{"formula": "P63mc ZnO containing 2.6×10²¹ cm⁻³ of Ti_Zn substitutional defects (6.25% of Zn sites)", "case": "periodic charge-neutral dopants, lattice of the undoped crystal from r2SCAN, site point group m, no spin-orbit coupling", "xc": "LAK on r2SCAN geometries", "remark": "not checked against measurements; another form is close in energy, and other methods may prefer it", "εF − εc [eV]": 1.648}
{"formula": "P63mc InN containing 2.0×10²¹ cm⁻³ of O_N substitutional defects (6.25% of N sites)", "case": "neutral dopants arranged periodically, fixed undoped r2SCAN cell, without spin-orbit interaction", "xc": "HSE06 on r2SCAN geometries", "remark": "not checked against measurements", "EF relative to the CB edge (undoped host, rigid bands, equal number of added electrons) [eV]": 2.099, "DOS at the Fermi level in the rigid-band approximation (undoped host, same electron density) [per eV per cm³]": 2.7e+21}
{"formula": "ZnO (P63mc) at a doping level of 1.2×10²¹ cm⁻³ (2.78% substitution of Zn by V)", "case": "neutral dopants arranged periodically, fixed undoped r2SCAN cell, without spin-orbit interaction", "xc": "LAK on r2SCAN geometries", "remark": "not checked against measurements", "Fermi energy above the conduction band edge for jellium doping of the pure host to the same electron density [eV]": 1.185}
{"formula": "Sn_B-doped cubic BN (F-43m) at 1.56% B-site occupancy (1.3×10^21 cm^-3)", "case": "neutral dopants arranged periodically, fixed undoped r2SCAN cell, without spin-orbit interaction", "xc": "TASK on r2SCAN geometries", "remark": "not checked against measurements", "EF relative to the CB edge (undoped host, rigid bands, equal number of added electrons) [eV]": 0.508, "DOS at the Fermi level in the rigid-band approximation (undoped host, same electron density) [per eV per cm³]": 4.1e+21}
{"formula": "GaP (F-43m) with Si replacing 1.56% of the Ga atoms (3.9×10²⁰ cm⁻³)", "case": "neutral dopants arranged periodically, fixed undoped r2SCAN cell, without spin-orbit interaction", "xc": "DFT (r2SCAN)", "remark": "not checked against measurements; the sampled k-points may miss some valleys", "εF − εc [eV]": 0.131}
{"formula": "ZnTe (F-43m) with Br replacing 1.56% of the Te atoms (2.8×10²⁰ cm⁻³)", "case": "ordered neutral dopants, r2SCAN+rVV10 lattice parameters of the pristine host, spin-orbit coupling neglected", "xc": "TASK on r2SCAN geometries", "remark": "not checked against measurements; the Fermi level is uncertain; the sampled k-points may miss some valleys", "εF − εc [eV]": 0.508}
{"formula": "F_O-doped cubic SrTiO3 (Pm-3m) at 4.17% O-site occupancy (2.1×10^21 cm^-3)", "case": "neutral dopants arranged periodically, fixed undoped r2SCAN cell, without spin-orbit interaction", "xc": "LAK on r2SCAN geometries", "remark": "not checked against measurements; forms that distort the whole host were lower", "εF − εc [eV]": 0.201}
{"formula": "GaP (F-43m) with Sn replacing 1.56% of the Ga atoms (3.9×10²⁰ cm⁻³)", "case": "neutral dopants arranged periodically, fixed undoped r2SCAN cell, without spin-orbit interaction", "xc": "DFT (r2SCAN)", "remark": "not checked against measurements", "EF relative to the CB edge (undoped host, rigid bands, equal number of added electrons) [eV]": 0.141, "DOS at the Fermi level in the rigid-band approximation (undoped host, same electron density) [per eV per cm³]": 4.3e+21}